DFT results

Calculations on the (11-20) surface of 1T-PdSe2 (P-3m1) (3.8 Å film) with LDA (remark: doubtful: it includes the strain energy of another functional's geometry) yield a surface energy σ of 0.60 J/m^2.

With EAM (force field), we obtain for the (11-20) surface of TiCo2Al2 (R3m) (6.9 Å film) (remark: doubtful: the cells may differ in a second way, such as a distortion that only some of them made, so their differences needn't come from the stated change) a surface energy σ of 1.46 J/m^2.

With PBEsol, we obtain for a (1 0 0)-oriented surface of In5Ni2Zr (I4/mmm, tetragonal) (4.3 Å film) a surface energy σ of 1.19 J/m^2.

Calculations on a (1 0 1)-oriented surface of Cl6PoRb2 (I4/m, tetragonal) (11.9 Å film) with r2SCAN yield a surface energy σ of 0.07 J/m^2.

Calculations on a (1 0 0)-oriented surface of Ag4Al2La (I4/mmm, tetragonal) (3.5 Å film) with r2SCAN+SOC (remark: doubtful: it includes the strain energy of another functional's geometry) yield a surface energy σ of 1.18 J/m^2.

With HSE06, we obtain for a (1 0 0)-oriented surface of RhSnY2 (P2_1/m, monoclinic) (17.4 Å film) (remark: doubtful: it includes the strain energy of another functional's geometry) a surface energy σ of 1.08 J/m^2.

With PET-OMAD-S (machine-learned potential), we obtain for a (1 0 1)-oriented surface of CuGa2Te4 (I-42m, tetragonal) (10.3 Å film) a surface energy σ of 0.42 J/m^2.

With HSE06, we obtain for a (0 0 1)-oriented surface of lutetium niobate (C2/m, monoclinic) (13.5 Å film) a surface energy σ of 1.05 J/m^2.

Calculations on the (100) surface of In2SeS (P2/m) (18.5 Å film) with r2SCAN (remark: doubtful: it includes the strain energy of another functional's geometry) yield a surface energy σ of 0.76 J/m^2.

With PBEsol, we obtain for a (0 0 1)-oriented surface of AsCoV (Pnma, orthorhombic) (6.8 Å film) a surface energy σ of 2.29 J/m^2.

With r2SCAN, we obtain for a (0 0 1)-oriented surface of CoCu5Ti6 (C2/m, monoclinic) (12.6 Å film) (remark: doubtful) a surface energy σ of 1.83 J/m^2.

Calculations on the (100) surface of La5Ir2Zn5 (C2/m) (5.7 Å film) with r2SCAN+D3(BJ)-ATM yield a surface energy σ of 1.09 J/m^2.